Computed values

tetragonal Zn2HgSeTe2 in I-4m2, No. 119 was studied in PET-OMAD-S (machine-learned potential), where its frequency of the lowest Γ-point optical mode (negative values denote imaginary frequencies) equals 29.53 1/cm.
Within PBE, L12 LaPd3 in Pm-3m is found to have a frequency of the lowest Γ-point optical mode (negative values denote imaginary frequencies) of 93.02 1/cm.
Within PET-OMAD-S (machine-learned potential), ZrVC2 in P4/mmm is found to have a frequency of the lowest Γ-point optical mode (negative values denote imaginary frequencies) of 228.9 1/cm.
wurtzite Si0.5Ge0.5 in P63mc, No. 186 (+3.6% (0001) biaxial strain) was studied in Tersoff (force field), where its frequency of the lowest Γ-point optical mode (negative values denote imaginary frequencies) equals 117.0 1/cm.